First-principles data

In₃PAsSb [Pm] by PET-MAD-S 1.6+D3(BJ) (machine-learned potential) -> bulk modulus B 55 GPa
YZnSb [P6₃/mmc] by hybrid DFT (HSE06) -> theoretical band gap 0.00 eV
InAl5As4P2 [P3m1], at 4 GPa by DFT (PBEsol) -> average volume per atom 21.8 Å³/atom
Ru4Cu3Ag2 [Imm2] by PET-OMat-S (machine-learned potential) (remark: without LO-TO splitting) -> highest phonon wavenumber at q = 0 (without LO–TO splitting) 239 cm⁻¹
Zn4O3S [I-42m] by SG4 -> C33 137.8 GPa, C44 53.33 GPa, isotropic Poisson ratio (VRH) 0.368, longitudinal sound velocity vl (polycrystalline) 5.638 km s⁻¹, polycrystalline transverse sound velocity 2.573 km s⁻¹, ΘD (elastic) 363.3 K
MgLuCu2 [Fm-3m] by DFT (PBEsol) -> electronic density of states near the Fermi level (within about 0.2 eV) 0.678 states/eV per atom, average Fermi velocity 5.370 10⁵ m/s, Hill-averaged shear modulus GH 31.73 GPa, polycrystalline Young's modulus (Hill) 84.45 GPa, C11 115.5 GPa, C12 66.96 GPa
Sc₃CrN₄ [P2/c], cell parameters taken from Sc₃MoN₄ by hybrid DFT (HSE06) -> largest local magnetic moment (spin contribution) 2.860 μ_B
SrMg₂P₂ [I4/mmm] by DFT (PBEsol) (remark: without LO-TO splitting) -> highest phonon wavenumber at q = 0 (without LO–TO splitting) 350 cm⁻¹
rutile hafnia by B3LYP -> theoretical direct gap Eg,dir 5.936 eV; vs experiment: HfO2 (phase not stated): smallest direct gap = 5.9 eV
TaCrNi₆ [Pmm2] by DFT (PBEsol) -> electronic density of states near the Fermi level (within about 0.4 eV) 0.891 states/eV per atom, largest local magnetic moment (spin contribution) 1.424 μ_B
ScAuGa [P6̄2m] by SevenNet-0 (machine-learned potential) -> C44 19.44 GPa, isotropic Poisson ratio (VRH) 0.425, longitudinal sound velocity vl (polycrystalline) 3.676 km s⁻¹, polycrystalline transverse sound velocity 1.324 km s⁻¹, ΘD (elastic) 168.7 K
Rh8AgAu [P2/m] by DFT (r2SCAN) -> electronic density of states near the Fermi level (within about 0.2 eV) 1.214 states/eV per atom, Hill-averaged shear modulus GH 106.3 GPa, polycrystalline Young's modulus (Hill) 277.2 GPa, isotropic Poisson ratio (VRH) 0.303, longitudinal sound velocity vl (polycrystalline) 5.383 km s⁻¹, polycrystalline transverse sound velocity 2.859 km s⁻¹
Nb₅Ni [Cmmm], +1% [001] uniaxial strain by SOGGA -> electronic density of states near the Fermi level (within about 0.2 eV) 1.024 states/eV per atom
C₂N₂S [Pbca] by DFT (LDA) -> theoretical band gap 3.49 eV
NiPt₃ [P4/mmm] by WC (remark: not the ground state; doubtful) -> E_MCA (positive: easy axis, negative: easy plane) 0.084 meV/atom, MCA energy density (+ easy axis, − easy plane) 0.959 MJ/m³
ZnCoAl4O8 [F-43m] by DFT (PBEsol) -> bulk modulus B 204 GPa